DFT results

r2SCAN run on breithauptite (NiSb) finished: second-order elastic constant C11 = 200 GPa, second-order elastic constant C12 = 103 GPa, second-order elastic constant C13 = 79.7 GPa, second-order elastic constant C33 = 202 GPa, second-order elastic constant C44 = 68.5 GPa
HSE06 run on Co3Cu3Te2O16 (space group P1) finished: calculated band gap E_g = 1.45 eV
r2SCAN run on PdSrGe3 (space group I4mm) finished: shear modulus μ = 30.8 GPa, Young modulus = 81.8 GPa, Poisson ratio = 0.33, density = 6.62 g cm⁻³, bulk modulus of elasticity = 79.9 GPa, A_U = 0.24
r2SCAN run on Fr2RbPbF6 (space group Fm-3m) finished: ΔH_f = -2.67 eV/atom
HSE06 run on Co2Fe3Nb(PO4)6 (space group R3) finished: maximum absolute site-projected moment within Fe spheres = 4.06 Bohr magnetons, maximum absolute site-projected moment within Co spheres = 2.69 Bohr magnetons
r2SCAN run on Ga2Ca2O5 (space group Ima2) finished: principal EFG component V_zz at the Ca site = 2.14 ×10²¹ V/m², η of the EFG at Ca = 0.82, size of the Ca NMR quadrupolar coupling C_Q = 2.11 MHz, highest zero-field quadrupole resonance frequency of the Ca nuclei = 0.420 MHz
r2SCAN run on ZnZr2F11 (space group C2/c) finished: mean Bader charge on zinc atoms = 1.57 e, mean Bader charge on zirconium atoms = 2.91 e, mean Bader charge on fluorine atoms = -0.67 e
r2SCAN run on LaKO2 (space group P63/mmc) finished: energy separation ΔE to the next valence band = 0.00 eV